Calculated properties

| formula | system | theory | hydrogen–silicon–iodine angle [degrees] |
|---|---|---|---|
| gaseous SiHF2I | name: difluoroiodosilane | ωB97X-D3(BJ) | 112 |